Simulation summary

Calculations on an ordered monolayer of the carboxylic acid C12H25NO2 (R-COOH → RCOO* + H*, R = 11-aminoundecyl, H* on a surface anion) on clean AlN(101̄0) surface (4.32 molecules/nm², 2 per cell) with optB88-vdW on rev-vdW-DF2 geometries (remark: not checked against measurements) yield a reaction energy per molecule relative to the uncoated surface and gas-phase molecules (negative = favorable) of -5.40 eV.
With optB88-vdW on rev-vdW-DF2 geometries, we obtain for an ordered monolayer of the phosphonic acid C10H6F17O3P (R-PO(OH)2 → RPO3H* + ½ H2, R = 1H,1H,2H,2H-perfluorodecyl) on unmodified platinum (111) (3.75 molecules/nm², 1 per cell) (remark: not checked against measurements) a reaction energy per molecule relative to the uncoated surface and gas-phase molecules (negative = favorable) of -2.04 eV.